We ran PET-OMat-S (machine-learned potential) on FeCu2Sn4 (I4/mmm) (remark: without LO-TO splitting) and found that its ω_max(Γ) is 166 cm⁻¹.
When Mg2C (Fm-3m) ((110) in-plane biaxial strain of +2.25%, no out-of-plane cell relaxation) is calculated with DFT (LDA) (remark: without LO-TO splitting), the ω_max(Γ) is 407 cm⁻¹.
We ran DFT-PBEsol on Ta2W2Ag (I4/mmm) (remark: without LO-TO splitting) and found that its ω_max(Γ) is 192 cm⁻¹.
When CsRbTe2 (Pmc2_1) is calculated with DFT-r2SCAN (remark: without LO-TO splitting), the ω_max(Γ) is 169 cm⁻¹.